Si(110) with top-site H termination (one H per top Si atom) and 9.6 Br per nm² substituted for H, surface area of 1.25 nm² per cell
functional: r²SCAN+rVV10
remark: a rebuilt layer, which a real surface needn't reach
mean net atomic charge (Bader) before modification, surface Si that gains 1 added Br neighbours: 0.50 e
mean QTAIM (Bader) atomic charge of surface Si in the modified surface, 1 added Br attached: 0.59 e
mean Si–Si back-bond length before modification, for back bonds that stay intact, surface Si bonded to 1 of the added Br: 2.347 Å
⟨d(Si–Si)⟩ of the intact back bonds after modification for surface Si bonded to 1 of the added Br atoms: 2.345 Å

rearranged F-containing amorphous HfO2 after replacement of 3.3 O/nm² with 2 F each, surface area of 1.20 nm² per cell
functional: r²SCAN+rVV10
remark: a rebuilt layer, which a real surface needn't reach; one patch of a glass that a learned potential made; the slab may be too thin
mean net atomic charge (Bader) before modification, surface Hf that gains 2 added F neighbours: 2.73 e
mean QTAIM (Bader) atomic charge of surface Hf in the modified surface, 2 added F attached: 2.81 e
average bond length d_avg of unbroken back bonds to F and O (pre-modification, surface Hf that bonds to 2 added F): 2.104 Å
modified-surface average length of uncleaved back bonds to fluorine and oxygen, for surface hafnium bound to 2 of the introduced fluorine atoms: 2.109 Å

initially bare anatase TiO2(101), after adsorbing 3.4 HBr per nm², 1.16 nm² cell
functional: r²SCAN+rVV10
mean net atomic charge (Bader) before modification, surface Ti that gains 1 added Br neighbours: 2.30 e
mean QTAIM (Bader) atomic charge of surface Ti in the modified surface, 1 added Br attached: 2.31 e
average backbond length to O before the modification for surface Ti bound to 1 of the added Br (intact backbonds only): 1.912 Å
final mean length of surviving Ti–O back bonds at surface Ti coordinated by 1 added Br: 1.965 Å

clean Cu(110) surface after uptake of 16.7 F atoms/nm², surface area of 0.72 nm² per cell
functional: r²SCAN+rVV10
remark: a rebuilt layer, which a real surface needn't reach
mean net atomic charge (Bader) before modification, surface Cu that gains 1 added F neighbours: -0.01 e
mean QTAIM (Bader) atomic charge of surface Cu in the modified surface, 1 added F attached: 0.21 e
mean Cu–Cu back-bond length before modification, for back bonds that stay intact, surface Cu bonded to 1 of the added F: 2.518 Å
⟨d(Cu–Cu)⟩ of the intact back bonds after modification for surface Cu bonded to 1 of the added F atoms: 2.517 Å